Simulation summary

formula, space group, system, theory, remark, ΔEf [eV atom⁻¹]
Sn2SeS3, C2, -, PET-OMat-S+D3(BJ) (machine-learned potential), doubtful: it relaxed to a cell whose proportions differ from the given one's by over 8%, -0.40
BaSrAl8, P4/mmm, 1 + 1 superlattice, AM05, doubtful: it includes the strain energy of another functional's geometry, -0.19
Ru2LaKO6, "P4/mmm, no. 123", -, DFT (PBEsol), -, -1.83
tantalum diselenide, -, freestanding sheet, PET-OMAD-S (machine-learned potential), doubtful: it includes the strain energy of another functional's geometry, -0.82
Pt2LaGeSi, "P4/nmm, no. 129", -, optB88-vdW, doubtful: it includes the strain energy of another functional's geometry, -0.97
Al2GaInAs3Sb, "P21, no. 4", "superlattice, 2/2 stacking", DFT (PBEsol), -, -0.26
D019 GaTi3, -, -, DFT (PBEsol), -, -0.36
TaInSe2, P-6m2, -, AM05, -, -0.66
ZrHfGeSiS2, "Pmm2, no. 25", "superlattice, 1/1 stacking", r2SCAN meta-GGA, doubtful: it includes the strain energy of another functional's geometry, -1.29
BiMg2Li2As, "P21/m, no. 11", "superlattice, 4/4 stacking", r2SCAN+rVV10, doubtful: it includes the strain energy of another functional's geometry, -0.59
Ti2SiGe, "Pmmm, no. 47", -, PET-MAD-S 1.6 (machine-learned potential), -, -0.51
MnFeNi2, I4/mmm, -, PET-OMat-S (machine-learned potential), -, -0.03